First-principles data

HSE06 run on orthorhombic Ni3Au3Co [Imm2, No. 44] (remark: doubtful: the cells may be in different spin or electronic states, so their differences needn't come from the stated change) finished: density of electronic states g(E) within roughly 0.4 eV on either side of the Fermi level = 0.262 states/eV per atom, spin polarisation near the Fermi level = -23.68 %
HSE06 run on trigonal Mo3NbSe6Te2 [P3m1, No. 156], P(Te) defect (site 1 of 2), 1 in 8 finished: density of electronic states g(E) within roughly 0.4 eV on either side of the Fermi level = 0.294 states/eV per atom
BLYP run on orthorhombic InIr4Ca2Ge3 [C222, No. 21], Pt(Ir) defect (site 1 of 3), 1 in 12 finished: density of electronic states g(E) within roughly 0.4 eV on either side of the Fermi level = 0.446 states/eV per atom
WC run on tetragonal ScCaSe2 [P4/nmm, No. 129] finished: density of electronic states g(E) within roughly 0.4 eV on either side of the Fermi level = 0.408 states/eV per atom
rev-vdW-DF2 run on 2H-NbSe2, Ca(Nb) defect, 1 in 8 (remark: doubtful: the cells may differ in a second way, such as a distortion that only some of them made, so their differences needn't come from the stated change) finished: density of electronic states g(E) within roughly 0.4 eV on either side of the Fermi level = 0.662 states/eV per atom
r2SCAN run on orthorhombic AlTi3N [Cmcm, No. 63] finished: density of electronic states g(E) within roughly 0.4 eV on either side of the Fermi level = 0.599 states/eV per atom, modulus of rigidity (Hill average) = 111.2 GPa, E_VRH = 269.8 GPa, polycrystalline Poisson's ratio ν (Hill average) = 0.213, speed of sound (longitudinal, polycrystalline) = 8.292 km s⁻¹, shear sound speed (polycrystalline) = 5.006 km s⁻¹
optPBE-vdW run on Th3P4-type La3Te4, I(Te) defect, 1 in 16 finished: density of electronic states g(E) within roughly 0.4 eV on either side of the Fermi level = 0.924 states/eV per atom
PBEsol run on triclinic Al2Ga2N3As [P1, No. 1], Si(As) defect (next to 1 Al and 3 Ga), 1 in 4 finished: density of electronic states g(E) within roughly 0.4 eV on either side of the Fermi level = 0.056 states/eV per atom
mBEEF run on tetragonal Mo5W2 [I4/mmm, No. 139] finished: density of electronic states g(E) within roughly 0.4 eV on either side of the Fermi level = 0.563 states/eV per atom
BEEF-vdW run on tetragonal Cr2Nb [I41/amd, No. 141] finished: density of electronic states g(E) within roughly 0.4 eV on either side of the Fermi level = 1.153 states/eV per atom
TM run on TiCrN2 [P-3m1], Mn substituting for Cr (site 1 of 2), 1 in 12 (remark: not the ground state) finished: density of electronic states g(E) within roughly 0.4 eV on either side of the Fermi level = 0.453 states/eV per atom, spin polarisation near the Fermi level = 25.15 %, net magnetic moment of the simulation cell (spin only) = 32.35 μ_B, largest local spin magnetic moment μ_spin = 3.356 μ_B
HSE06 run on Al, Ta(Al) defect, 6.25% Ta finished: density of electronic states g(E) within roughly 0.4 eV on either side of the Fermi level = 0.392 states/eV per atom
optB88-vdW run on rhombohedral YLaGeSe [R3m, No. 160], Ge(Se)^{0} defect, 28-atom cell finished: density of electronic states g(E) within roughly 0.4 eV on either side of the Fermi level = 0.471 states/eV per atom
HSEsol run on AgAu2InSb2 [P-4m2], neutral Au vacancy, 24-atom cell finished: density of electronic states g(E) within roughly 0.4 eV on either side of the Fermi level = 0.333 states/eV per atom
HSE06 run on tetragonal Au4MgSr2Si3 [P-4m2, No. 115], Ga(Si) defect (4-fold site), 1 in 12 finished: density of electronic states g(E) within roughly 0.4 eV on either side of the Fermi level = 0.328 states/eV per atom
HSE06 run on Pt6ZnSb [P4/mmm], neutral Pt vacancy (next to 8 Pt and 4 Zn), 32-atom cell finished: density of electronic states g(E) within roughly 0.4 eV on either side of the Fermi level = 0.389 states/eV per atom